Computed values

At the DFT (r2SCAN) level, a C dangling bond (backed by three C, a C on a Si site of the top layer) with added SH near the interface of SiO2 on the polar faces of 4H-SiC (model 4) (1.1 Å deep in 4H-SiC, interface 1, Si-face (0001) 4H-SiC/SiO2) (remark: one site in one model; its depth differs with its charge; this method missed its lab check) shows a sulfur-hydrogen bond length, charge state 0 of 1.331 Å, a S-H stretch harmonic vibrational frequency in the 0 charge state of 2741 cm-1, an anharmonic S–H stretching frequency, charge state 0 of 2631 cm-1, a harmonic S-D stretch wavenumber at charge state 0 of 1968 cm-1 and an anharmonic S-deuterium stretching vibrational frequency in the 0 charge state of 1911 cm-1.

At the DFT (r2SCAN) level, a Si dangling bond (backed by two Si and one Ge, a centre of the Pb family) with added SH near the interface of SiO2/Si0.75Ge0.25(001) interface with the Si0.75Ge0.25 strained to Si (located in Si0.75Ge0.25, interface 1 at a distance of 0.9 Å) (remark: one site in one model; its depth differs with its charge; this method missed its lab check) shows a sulfur-hydrogen bond length, charge state 0 of 1.346 Å, a S-H stretch harmonic vibrational frequency in the 0 charge state of 2651 cm-1, an anharmonic S–H stretching frequency, charge state 0 of 2555 cm-1, a harmonic S-D stretch wavenumber at charge state 0 of 1904 cm-1 and an anharmonic S-deuterium stretching vibrational frequency in the 0 charge state of 1854 cm-1.